{"formula": "TlLaGeSe4", "sg": "Pbca", "case": "Sb on Ge's site", "xc": "r2SCAN+rVV10 with HSE06 band edges", "remark": "further charges may be stable", "(1+/1-) level relative to the valence band maximum [eV]": 1.08, "(1+/1-) level's depth below the conduction band minimum [eV]": 0.91}
{"formula": "MgGa2SiN4", "sg": "I-42m, #121", "case": "N-site C", "xc": "DD-RSH-CAM", "(0/1-) level relative to the valence band maximum [eV]": 2.50, "(0/1-) level's depth below the conduction band minimum [eV]": 2.32}